Crystal	Symmetry	System	Method	Defect formation energy [eV]
Zr-Pt-Pd compound Zr6PtPd	No. 200	neutral V_Pt, 32-atom cell, chemical potentials of the pure elements	r²SCAN	5.08